First-principles data

## Rb2NaRhF6 (Fm-3m)
BLYP results
theoretical direct gap E$_{g}$,dir: 2.091 eV